Calculated properties

At the SevenNet-l3i5 (machine-learned potential) level, Cu2ZrS3 [C2/m] shows a Hill shear modulus of 19.20 GPa, a polycrystalline Young's modulus (Hill) of 50.85 GPa, a Poisson's ratio ν_H in the Hill approximation of 0.325, a polycrystalline longitudinal sound velocity of 4.001 km/s, an isotropic aggregate V_S of 2.040 km/s and a Debye temperature from elastic wave velocities of 255.6 K.

According to r2SCAN+SOC, an aluminum-for-indium substitution in In2GaAsSb2 [No. 119] (1 in 10) (remark: doubtful: it includes the strain energy of another functional's geometry) has a substitution energy of -0.18 eV.

According to GGA-PBEsol, neutral antisite copper on the aluminum sublattice in La2Cu3Al [No. 194] (36-atom cell, from the pure elements) has an E_form of 0.92 eV.

At the HSE level, the LaNbPO(100) surface [No. 129] (10.0 Å film) (remark: doubtful: it includes the strain energy of another functional's geometry) shows a surface energy γ of 1.44 J m⁻².

According to r2SCAN+rVV10, a neutral copper interstitial in Sc3Cu2Ga9 [No. 71] (42-atom cell, from the pure elements) (remark: doubtful: it includes the strain energy of another functional's geometry) has an E_form of 1.18 eV.

At the PET-OMat-S (machine-learned potential) level, Co4In4Sn2BiSb [Pm] shows an isotropic aggregate V_S of 1.960 km/s and a Debye temperature from elastic wave velocities of 239.2 K.

According to WC, the BaCuGa2(001) surface [No. 63] (14.2 Å film) (remark: doubtful: it includes the strain energy of another functional's geometry) has a surface energy γ of 1.01 J m⁻².

At the MACE-MPA-0 (machine-learned potential) level, the La2CoNiO6(11-20) surface [No. 148] (8.1 Å film) shows a surface energy γ of 0.84 J m⁻².

According to r²SCAN, the Rh3Ni(111) surface [No. 221] (8.6 Å film) has an average DOS within approximately ±0.2 eV of the Fermi level of 1.088 states/eV per atom, a spin polarisation near the Fermi level of -40.94 % and a highest spin moment of any atom of 1.029 μ_B.

According to BLYP, VCoSi [Pnma] has an average DOS within approximately ±0.4 eV of the Fermi level of 0.739 states/eV per atom.

According to r2SCAN+D4, the CaCu2S2(11-20) surface [No. 164] (3.8 Å film) has an E_vac − E_CBM of 2.33 eV.

At the GGA-PBEsol level, the Bi2Se2Te(100) surface [No. 71] (8.5 Å film) shows an E_vac − E_CBM of 4.28 eV.

At the PBEsol0 level, MgCdS2 [No. 115] shows a Hill shear modulus of 19.33 GPa, a polycrystalline Young's modulus (Hill) of 52.69 GPa, a formation energy referenced to the F-43m phases of CdS and MgS of -0.787 meV per atom, a Poisson's ratio ν_H in the Hill approximation of 0.363, a polycrystalline longitudinal sound velocity of 5.017 km/s and an isotropic aggregate V_S of 2.328 km/s.

According to HSE, a sheet of InGaSeTe (remark: doubtful) has an E_vac − E_CBM of 4.15 eV.

According to HSE, Mg7ZnSeTe7 [Pmm2] has a calculated E_gap of 2.67 eV.

At the PET-OMAD-S (machine-learned potential) level, Y6As2P3Bi [C2] shows a bulk modulus B_0 of 80 GPa.

At the GGA-PBEsol level, a thin (100)-oriented layer of BaRuIrAs2 (about 8 Å thick, with Co for the outermost Ru) shows a mean distance to the closest neighbouring atom of 2.539 Å, an out-of-plane distance between the outermost atoms of 7.260 Å and a distance from a substituted site to the nearest host atom in the film of 2.271 Å.

At the optB88-vdW level, a neutral mercury vacancy defect (site 2 of 2) in Cd3Hg2ZnTe6 [No. 6] (24-atom cell, from the pure elements) (remark: doubtful: it includes the strain energy of another functional's geometry) shows an E_form of 1.84 eV.

At the GFN1-xTB (tight binding) level, Sn substituting for Ti (site 3 of 3) in Ti2Se3 [R-3] (6.25% Sn) shows an average DOS within approximately ±0.4 eV of the Fermi level of 2.581 states/eV per atom.

At the HSE level, Sb substituting for P in Na2BaMgP2O8 [P-3] (25% Sb) shows a lattice constant a of 5.399 Å, a lattice parameter c of 7.129 Å, a mean distance between the dopant and its 4 nearest neighbours of 1.850 Å and a lattice volume change on a per-atom basis of 5.393 %.

At the LDA (VWN) level, PbAt2 [No. 166] shows a calculated direct gap E_g,dir of 1.399 eV.

At the HSE level, a zirconium-for-palladium substitution in pyrite-type PdN2 (1 in 16) shows a calculated E_gap (HOMO-LUMO) of 0.000 eV.

At the mBEEF level, a tin-for-arsenic substitution (9-fold site) in SrRh6As4 [No. 187] (1 in 12) (remark: doubtful: it includes the strain energy of another functional's geometry) shows a substitution energy of 0.51 eV.

According to SevenNet-l3i5 (machine-learned potential), In6Al3GaP10 [No. 6] has an atomic volume of 24.1 A^3/atom.

At the HSE06+D3 level, a freestanding sheet of LiO2Cl [No. 138] (3 layers) shows an ionisation energy of 5.75 eV.

At the WC level, SrCaSn [No. 216] shows an electron band mass of 0.44 m_0.

At the GGA-PBEsol level, the TiAl5(010) surface [No. 12] (8.5 Å film) shows an average DOS within approximately ±0.2 eV of the Fermi level of 0.524 states/eV per atom.

At the rVV10 level, a freestanding sheet of W2Mo3S6Se4 [No. 8] (1 layer) shows an ionisation energy of 5.70 eV.

At the MACE-MPA-0 (machine-learned potential) level, neutral hydrogen at an interstitial site in Sn4S5 [No. 87] (36-atom cell, S-rich) shows an E_form of -0.29 eV.

At the HISS level, NaBaGaF6 [No. 149] shows a calculated largest E_g near the Fermi energy of 9.593 eV and a calculated E_gap (HOMO-LUMO) of 9.593 eV.

According to HSE, a bromine-for-selenium substitution (site 2 of 3) in Rb2Sb2SSe3 [No. 1] (1 in 12) has a lattice constant a of 6.791 Å, a b of 7.057 Å, a lattice parameter c of 7.139 Å and a lattice volume change on a per-atom basis of 0.074 %.

At the r²SCAN level, the CuSnSb(11-20) surface [No. 156] (10.1 Å film) shows an average DOS within approximately ±0.2 eV of the Fermi level of 0.333 states/eV per atom.